Task: estimate the SCAN result for the neutral Si vacancy (V_Si) (site 2 of 2) in alpha-silicon nitride (supercell of 28 atoms).
Answer: net spin magnetic moment per cell 4 μ_B and largest local magnetic moment (spin contribution) 0.681 μ_B

Q: What does DFT-PBE give for a neutral Al vacancy in zinc-blende AlP (F-43m) (54-atom cell) (remark: doubtful: the moment doesn't fit the electron count, so bands are partly filled on this k-mesh)?
A: The net spin magnetic moment per cell is 1.25 μ_B and the largest local magnetic moment (spin contribution) is 0.098 μ_B.

Q: What does DFT-PBEsol give for neutral H in an interstitial position (H_i) in monoclinic Al5GaN6 (No. 8) (supercell of 36 atoms)?
A: The net spin magnetic moment per cell is 0.926 μ_B and the largest local magnetic moment (spin contribution) is 0.591 μ_B.

Q: What does DFT-PBE give for a neutral native Al interstitial (Al_i) in rhombohedral Al2GaO6Sc (No. 146) (supercell of 40 atoms) (remark: doubtful)?
A: The net spin magnetic moment per cell is 0.110 μ_B and the largest local magnetic moment (spin contribution) is 0.024 μ_B.